With DFT (PBEsol), we obtain for YAg2Zn in C2/c a mean distance between the yttrium site and the 12 closest atoms of 3.080 Å.